Q: What does r²SCAN on r²SCAN+rVV10 geometries give for a C atom (in C4H13HfN2O; bonded to 3 H and N; one of 4 alike) of the adsorbed product of the step O-Hf(NMe2)3* + H2O → O-Hf(NMe2)2(OH)* + HNMe2 (earlier: Hf(NMe2)4 binds at O-H and loses NMe2 as HNMe2) on amorphous InGaZnO4 with a surface OH density of 6.9 nm⁻² (θ = 0.86 nm⁻²) (remark: one small patch, and a learned potential made the glass; the surface is metastable, as it has a lower form; the product may have lower forms)?
A: The Bader charge on C in the ground state is 0.39 e, the net Bader charge of the core-ionized carbon atom, core-hole charge included is -0.73 e, the number of electrons gained by the adsorbate on core-hole formation from Bader analysis, which overestimates the charge transfer is 0.15 and the peak-to-peak variation of the initial-state carbon 1s shift among like atoms is 0.67 eV.

Task: estimate the binary-encounter-Bethe (BEB) theory on G0W0 levels//ωB97X-D3(BJ) result for gaseous SnCl2(NH3) (name: amminedichlorotin) (remark: not checked against measurements).
Answer: ⟨σ_ion v⟩ for Maxwellian electrons at kT_e = 2 eV 5.8e-16 m³/s, ⟨σ_ion v⟩ for Maxwellian electrons at kT_e = 3 eV 4.4e-15 m³/s, ⟨σ_ion v⟩ for Maxwellian electrons at kT_e = 5 eV 2.6e-14 m³/s and ⟨σ_ion v⟩ for Maxwellian electrons at kT_e = 10 eV 1.2e-13 m³/s

Task: estimate the TASK result for C_O with an additional H near the a-SiO2/a-InGaZnO4 interface, model 2 (within non-crystalline InGaZnO4, 6.6 Å from interface no. 1) (remark: one site in one model; one charge is only metastable; the defect moves or rebonds away from this site; a nearby site is lower; a lower state of another sort isn't counted; includes a wider rearrangement of the stack; an unsure charge correction; its depth differs with its charge; the same calculation in HSE06 missed its lab check).
Answer: (+4/+3) charge transition level above the VBM of amorphous InGaZnO4 5.22 eV

Q: What does r²SCAN+rVV10 give for S/Nb(110) with 19.6 S atoms nm⁻² adsorbed on the originally clean surface (lateral cell area of 0.92 nm²) (remark: a rebuilt layer, which a real surface needn't reach)?
A: The number of cleaved back bonds in the supercell is 27.

Task: estimate the r²SCAN with semicore states result for a Zn atom (bonded to 4 O at 1.93 to 2.08 Å) in amorphous In-Zn oxide (In:Zn = 1:3) (defect-free, quenched sample 5) (remark: such values missed their lab check; a learned potential made the glass).
Answer: ⁶⁷Zn quadrupole coupling C_Q (eQV_zz/h) 34.3 MHz

Q: What does r²SCAN ΔSCF give for a Zn atom (with a share of the trapped electrons; neighbours O at 2.01, 2.10 and 2.11 Å; nearest metal Ga at 2.40 Å; 1.58 Å from the defect) at an O vacancy with one H 2.5 Å away (charge -1; as H on metal; the missing O was bonded to 2 Ga and 2 Zn; the metals nearest to the vacant site are Zn at 1.6 Å, Ga at 2.1 Å, Ga at 2.2 Å, Zn at 2.4 Å and Ga at 3.6 Å) in amorphous Ga-Zn-O with Ga:Zn = 2:1 (remark: not checked against measurements; a learned potential made the glass; metals trap two of the electrons; without the cell's charged background, about 0.2 eV higher per unit of positive charge)?
A: The Zn 2p XPS binding energy shift vs. the mean over Zn atoms in the defect-free film is -0.06 eV.

Q: What does r²SCAN+rVV10 give for a ferroelectric o-phase (Pca21) HfO2 (111) layer between two grounded Ru (0001) contacts (6 cation planes thick, hcp Ru strained to fit the film, abrupt single-domain model, polarization counted from cubic fluorite, polarized from bottom to top, with one O vacancy just under cation plane 3 from the bottom (by its place in the cubic fluorite), on a site that is fourfold in the bulk, one per 45 Å², neutral cell, planes counted from the interface that the polarization points away from) (remark: not checked against measurements)?
A: The shift of the local bands in cation layer 1 caused by the defect, measured from the Fermi energy is -0.03 eV, the shift of the local bands in cation layer 2 caused by the defect, measured from the Fermi energy is -0.05 eV, the shift of the local bands in cation layer 3 caused by the defect, measured from the Fermi energy is 0.08 eV, the shift of the local bands in cation layer 4 caused by the defect, measured from the Fermi energy is -0.08 eV, the shift of the local bands in cation layer 5 caused by the defect, measured from the Fermi energy is -0.04 eV and the shift of the local bands in cation layer 6 caused by the defect, measured from the Fermi energy is 0.00 eV.

Task: estimate the r²SCAN+rVV10 result for the band of the bend of CH bonded to two C and Pt (mixed with the bend of CH bonded to two C, Ir and Pt; the 2nd highest in wavenumber of 6 such; one mode per cell) at the reacting site after the step Pt(MeCp)Me3 → C9H15Pt* + H* (Pt(MeCp)Me3 dissociates at a C-H bond of the ring's methyl) on Ir(111), with a quarter layer of O in fcc hollows (2×2) (lateral cell size 1.0 nm²) (remark: such values missed their lab check in r2SCAN+rVV10; the product may have lower forms).
Answer: harmonic vibrational frequency 1245 cm^-1 and harmonic frequency ω of the deuterated analog (D for H) 986 cm^-1